compound; symmetry; functional; remark; ΔE_mix vs. Imm2 Mg2Cd5Te7 and Imm2 Zn2Cd5Te7 [meV per atom]
monoclinic MgZnCd5Te7; Cm; DFT-LDA; doubtful: it includes the strain energy of another functional's geometry; 1.260